DFT results

We ran DFT-PBEsol on Tl2MgZnH6 [Fm-3m] and found that its volume is 11.9 Å³/atom. When GeGa2Te4 [I-4m2] is calculated with DFT (LDA), the N(E) within ~0.2 eV of EF is 0.627 states/eV per atom.